an additional rhodium atom in the amorphous GeO2 matrix (charge q = -1, E_F − E_VBM = E_g/2, mean of the per-cell minimum-energy sites) was studied in DD-PBE0 on r²SCAN geometries (remark: not checked against measurements; a learned potential made the glass), where its solution energy (against a free Rh atom) equals 0.35 eV.
Within harmonic transition-state theory on optB88-vdW//rev-vdW-DF2, the reaction N2* → 2 N* on Sc/Si-terminated ScSi(010) (axes c < a < b) (remark: the same calculation in rev-vdW-DF2 missed its lab check on barriers; a lower minimum than the products' lies just after the saddle; an earlier saddle may be higher; no saddle was found on the path) is found to have a log10 of the backward rate constant in s⁻¹ (300 °C, per site at unit coverages) of 1.4.
Within r²SCAN, an O atom (bonded to 4 In; 3.21 Å from the defect) at an O vacancy holding one H (charge +1; as H on metal; the missing O was bonded to 2 In and 1 Ga; nearest metals Ga at 2.0 Å, In at 2.3 Å, In at 2.7 Å, Zn at 3.7 Å and Ga at 3.8 Å) in amorphous mixed oxide of indium, gallium and zinc in the atomic proportions 10:1:1 (remark: such values missed their lab check; a learned potential made the glass) is found to have a quadrupole coupling C_Q of ¹⁷O of 2.59 MHz and a field-gradient asymmetry η of 0.82.
Within HSE06, P on Si's site next to a vacancy of N in β-Si3N4 [P63/m] (on the N site with 3 Si neighbours at a mean 1.74 Å, net spin 1 μB at charge +1 and 0 μB at charge 0) (remark: one charge is never the lowest (negative U)) is found to have a mass-weighted displacement ΔQ between the charge states (+1/0) of 1.67 amu^½ Å and a largest displacement of an atom between the charge states (+1/0) of 0.18 Å.
Within rev-vdW-DF2, the reaction Mo(CH2CHCH2)Cp(CO)2* → Mo(cyclo[CCHCHCHCH])(CH2CHCH2)(CO)2* + H* on Mo(321) precovered with 10.8 H per nm² (surface cell area 1.67 nm²) (remark: the barrier may be too high, as the path starts above the reactants' lowest state; the barrier may be too low, as DFT didn't follow the whole path) is found to have a C-H distance in the transition state (breaking bond) of 1.38 Å, a magnitude of the transition state's imaginary frequency (rigid slab) of 444 cm-1, a net Bader charge on the adsorbate in the transition state of -2.21 e and a zero-point correction to the forward barrier of -0.07 eV.
An O atom (bonded to 4 Zn at 1.94 to 2.02 Å) in amorphous mixed oxide of indium, gallium and zinc in the atomic proportions 1:3:6 (non-defective cell, melt-quench realization 7) was studied in r²SCAN with semicore states (remark: such values missed their lab check; a learned potential made the glass), where its quadrupole coupling C_Q of ¹⁷O equals 2.29 MHz.
a shorted PbZr0.5Ti0.5O3-based FeCAP (P4mm phase, (001) orientation) with Rh(001) electrodes (17 cation planes thick, ending in (Zr,Ti)O2, ordered alloy, fcc Rh strained to fit the film, abrupt single-domain model, planes counted from the interface that the polarization points away from) was studied in r²SCAN+rVV10 (remark: not checked against measurements; the electrode is strained by up to 6.0%), where its density of states at the Fermi level in cation plane 1 equals 0.063 per eV per cation, its density of states at the Fermi level in cation plane 2 equals 0.0069 per eV per cation, its density of states at the Fermi level in cation plane 3 equals 0.0020 per eV per cation, its density of states at the Fermi level in cation plane 4 equals 0.00016 per eV per cation, its density of states at the Fermi level in cation plane 5 equals 6.8e-05 per eV per cation and its density of states at the Fermi level in cation plane 6 equals 6.8e-06 per eV per cation.
A Cl atom (bonded to Si; accepting an H bond from O) of intact adsorbed SiMeCl3 on amorphous HfO2 with 6.7 OH groups/nm² (surface concentration Γ = 0.84 nm⁻²) was studied in r²SCAN+rVV10 (remark: one small patch, and a learned potential made the glass; at best metastable, as a reacted form is lower; a bond of the surface opens), where its bond length Cl-Si equals 2.11 Å, its hydrogen-bond length from H to its acceptor (accepted from O) equals 2.20 Å and its height above the adsorbate-free surface's top heavy atom equals 0.6 Å.